1. LaNi₂Sn₂ in #139, after r2SCAN structural relaxation: LAK + Boltzmann transport with a constant mean free path (remark: the same calculation in r2SCAN missed its lab check) apparent carrier density from the size of the mean Hall coefficient at 295 K 3.70 ×10²² cm⁻³, Hall mobility at 295 K per nm of mean free path 1.37 cm²/(V s)
2. hydrolytic cleavage of the germanium–tin bond of the GeSn model compound GeF₃-SnH₃ by H2O in an aqueous medium, associative route in pure H₂O, 3 explicit waters in addition to the reactants: LC-ωPBE-D3(BJ)/SMD//B3LYP-D4 (remark: this method missed its lab check) Gibbs energy of the reactant complex relative to the separated reactants (25 °C) 27.4 kJ/mol, Gibbs energy of the first intermediate relative to the separated reactants (adduct, 25 °C) 42.9 kJ/mol, Gibbs energy of the second transition state relative to the separated reactants (Ge-Sn breaks and 2 H transfers, 25 °C) 181.1 kJ/mol, Gibbs energy of the second intermediate relative to the separated reactants (with the bond broken and a new group on the center, 25 °C) 168.3 kJ/mol, Gibbs energy of the third transition state relative to the separated reactants (H transfer, 25 °C) 172.3 kJ/mol, Gibbs energy of the product complex relative to the separated reactants (25 °C) 34.1 kJ/mol
3. thermal ALD of ruthenium films on Ru(0001) from the cyclohexadiene complex Ru(chd)(CO)₃ with H₂O as the second reactant, doses: 10 Pa for 2 s then 100 Pa for 10 s, with 5 s purges, chd: 1,3-cyclohexadiene: a mean-field microkinetic model on RPBE//rev-vdW-DF2 (worse than guessing on published processes) (remark: this model missed its lab check; the model has no sink for the precursor's carbon, so any that stays limits growth; unlimited, CVD-like growth from an endless supply of gas) net Ru growth per cycle (100 °C) 0.80 atoms/nm², net Ru growth per cycle (200 °C) 150 atoms/nm², net Ru growth per cycle (300 °C) 2900 atoms/nm², net Ru growth per cycle (400 °C) 16000 atoms/nm²
4. monoclinic HfO2 in P21/c, Au on Hf's site, in its lowest form at each charge: DD-r²SCAN (remark: not checked against measurements) lowest principal value of the elastic dipole (positive if it expands the crystal) (charge -1, Fermi level at the valence band top) 1.6 eV, middle principal value of the elastic dipole (positive if it expands the crystal) (charge -1, Fermi level at the valence band top) 6.5 eV, highest principal value of the elastic dipole (positive if it expands the crystal) (charge -1, Fermi level at the valence band top) 12.5 eV
5. amorphous In-Ga-Zn oxide (In:Ga:Zn = 1:3:2), O atom (bonded to 1 Ga and 2 Zn at 1.82 to 1.97 Å), defect-free, quenched sample 7: LAK on r²SCAN geometries (remark: such values missed their lab check; a learned potential made the glass) quadrupole coupling C_Q of ¹⁷O 4.43 MHz
6. splitting of an adsorbed N₂ molecule into 2 N adatoms on Mo(110): RPBE//rev-vdW-DF2 (remark: not checked against measurements) reaction energy (each species adsorbed separately) -2.01 eV
7. amorphous Si₃N₄ with F and NH surface densities of 4.3 and 4.3 nm⁻², respectively, Mo(CO)6 adsorbed, cell footprint 1.16 nm², gas pressure set to 10 Pa: transition-state theory on ωB97M-V//r²SCAN+rVV10 (remark: not checked against measurements; one patch of a glass that a learned potential made; the slab has a lower form) log10 of the equilibrium fractional coverage by the intact molecule, ignoring reactions (250 °C) -7.4
8. Pca2_1 HfO₂(001) ferroelectric capacitor with IrAl(110) top and bottom electrodes in short circuit, tFE = 8 cation layers, IrAl (CsCl type) strained to the FE, abrupt interfaces, single domain, P referenced to Fm-3m fluorite: TASK on r²SCAN+rVV10 geometries (remark: the same calculation in HSE06 missed its lab check; sensitive to the k-mesh) electron barrier (interface that the polarization points away from) 3.10 eV, electron barrier (interface that the polarization points toward) 3.10 eV, hole barrier (interface that the polarization points away from) 2.75 eV, hole barrier (interface that the polarization points toward) 2.75 eV
9. OH-terminated amorphous SiO₂ (4.1 OH nm⁻²), reaction MoF6 → MoF5* + F* at a full inhibitor layer of acetic acid (bound by AcOH + OH* → C2H3O2* + H2O; 3.4 per nm²), less one molecule per cell,, cell footprint 1.45 nm², gas pressure set to 10 Pa: transition-state theory on HSE06-D3(BJ)//r²SCAN+rVV10 (remark: not checked against measurements; an unconfirmed saddle; one patch of a glass that a learned potential made; the slab has a lower form; with estimated vibrations) log10 of the rate constant of the reaction from the adsorbed state in s⁻¹ (400 °C) 3.4
10. one absorbed water molecule (undissociated or split into a hydroxyl pair) in amorphous InGaZnO₄ at a reduced mass density of 5.53 g/cm³, at a site beside a void where it rests at charge 0 as two hydroxyls, with O bonded to Ga at 1.94 Å, In at 2.27 Å, and O bonded to Zn at 1.94 Å, In at 2.09 Å: DD-PBE0 (remark: a learned potential made the glass; not checked against measurements, and a related check on crystals missed; one site in one model) energy as two hydroxyls less that as the whole molecule -0.56 eV
11. Si(100)-(2×1), with one OH and one H on each dimer, and every OH on the same side of the row, band of the antisymmetric C-H stretch of CH3 bonded to N (the lower in wavenumber of 2 such; 4 modes per cell) at the reacting site after the step O-H* + Hf(NEtMe)4 → O-Hf(NEtMe)3* + HNEtMe, 1.2 nm² cell: GGA-PBEsol (remark: the product may have lower forms) mean length of the stretching bonds 1.111 Å
12. reaction GaH₂I(g) + e⁻ → GaHI⁺(g) + H⁻(g) + e⁻: ωB97M-V//ωB97X-D3(BJ) (remark: not checked against measurements) thermochemical threshold energy at 0 K 9.66 eV
13. OH-terminated amorphous Al₂O₃ (7.2 OH nm⁻²), Mo(C6H6)2 adsorbed on a full inhibitor layer of acetic acid (bound by AcOH + OH* → C2H3O2* + H2O; 5.4 per nm²), less one molecule per cell,, 1.11 nm² surface unit cell: HSE06-D3(BJ)//r²SCAN+rVV10 (remark: not checked against measurements; a structure isn't fully relaxed; one patch of a glass that a learned potential made; the reference layer relaxed to a lower form; the slab has a lower form) molecular adsorption energy (negative if bound) -0.79 eV
14. amorphous Ga-Zn mixed oxide with a molar Ga-to-Zn ratio of 1:1, Zn atom (bonded to 5 O at 2.03 to 2.21 Å), quenched sample no. 2, free of defects: r²SCAN (remark: such values missed their lab check; a learned potential made the glass) quadrupole coupling C_Q of ⁶⁷Zn 13.0 MHz, field-gradient asymmetry η 0.58
15. rutile-based superlattice of TiO₂ and GeO₂ layered parallel to the (001) plane, alternating 5 and 1 cation layers, zero stress, space group C2/m, ideal rutile axes with a ≤ b: GGA-PBEsol (remark: the same calculation in r2SCAN+rVV10 missed its lab check; undoped rutile TiO2 comes out much too soft) soft-mode frequency along a 64 cm-1, soft-mode frequency along b 64 cm-1, soft-mode frequency along c 90 cm-1, soft-mode share of the ionic permittivity along a 0.36, soft-mode share of the ionic permittivity along b 0.36, soft-mode share of the ionic permittivity along c 0.71
16. Al₃Sc in #221, substitutional Si on the Al sublattice at an anti-phase boundary on (111), one half-crystal displaced by 1/2[11̄0] relative to the other: PBEsol on rescaled r²SCAN geometries (VASP) (remark: not checked against measurements) segregation energy (on the site nearest the fault plane, negative if bound) -0.131 eV
17. bare Cu(111), HfCl4 adsorbed on a full inhibitor layer of diethyl sulfide (bound by Et2S → C4H9S* + ½ H2; 2.7 per nm²), less one molecule per cell,, 1.48 nm² cell: r²SCAN+rVV10 shortest distance from the molecule's Cl to the surface's Cu 2.42 Å, shortest distance from the molecule's Hf to the surface's Cu 2.80 Å, height of the precursor's Hf above the undisturbed layer's top heavy atom -1.2 Å, net Bader charge of the adsorbed molecule -0.32 e
18. Al2O3 on As-terminated GaAs(001), O atom (bonded to 3 Al at 1.75 to 1.89 Å; 6.0 Å into the amorphous Al2O3 from the interface) in a stack: HSE (remark: one small model of the interface) intrinsic-atomic-orbital (IAO) charge of O (ground state) -0.89 e
19. amorphous phase of In-Ga-Zn-O with 3:1:2 cation stoichiometry, O atom (bonded to 2 In and 1 Ga at 1.84 to 2.21 Å), quenched sample no. 2, free of defects: HSE06 on r²SCAN geometries (remark: such values missed their lab check; a learned potential made the glass; the sign means little, as η is near 1) quadrupole coupling C_Q of ¹⁷O -3.68 MHz
20. one N atom replacing one O atom in amorphous In-Ga oxide (In:Ga atomic ratio 1:1), site average, EF at the conduction-band edge, referenced to ½N₂ and ½O₂: HSE (remark: a learned potential made the glass; not checked against measurements, and a related check on crystals missed) formation energy (charge +1) 5.30 eV, formation energy (charge -1) 3.83 eV
21. rutile-structured TiO₂ with Ti-site co-substitution of 1 La and 1 Ta per 8-f.u. supercell, most favorable arrangement found, P1 symmetry, no external stress: HSE06 on r²SCAN+rVV10 geometries (remark: not checked against measurements; the rutile cell is partly reconstructed) computed band gap 4.13 eV
22. amorphous In-Zn mixed oxide with a molar In-to-Zn ratio of 1:5, O atom (bonded to 2 In and 2 Zn; 3.37 Å from the defect) at an O vacancy holding two H (charge +2; as one H on metal and a hydroxyl; the missing O was bonded to 3 In; nearest metals In at 2.1 Å, In at 2.2 Å, In at 2.9 Å, Zn at 3.5 Å and In at 3.6 Å): r²SCAN (remark: such values missed their lab check; a learned potential made the glass; the sign means little, as η is near 1) quadrupole coupling C_Q of ¹⁷O 0.96 MHz, field-gradient asymmetry η 0.97
23. hydrogenated amorphous SiCN with 39 atomic percent hydrogen (simulated as Si₃₆N₂₂C₂₈H₅₄), reaction Si-C + H2 → Si-H + H-C of one molecule with one Si-C bond, at one 1.89 Å bond picked as typical, with the attacked Si bonded to 1 N and 3 C, and the leaving C to 4 Si at angles of 89°, 104° and 132° to the bond, with the molecule beside it, before it reacts: r²SCAN+rVV10 (remark: the glass is a bond-switching model) distance from the attacked Si to the leaving C 1.91 Å, distance from the attacked Si to the molecule's attacking H 5.34 Å, distance from the molecule's attacking H to the transferred H 0.75 Å, distance from the leaving C to the transferred H 6.06 Å
24. gas-phase dissociative electron attachment e⁻ + MoMeCl2 → MoMeCl + Cl⁻: ωB97M-V//ωB97X-D3(BJ) (remark: not checked against measurements) thermochemical threshold energy at 0 K 0.49 eV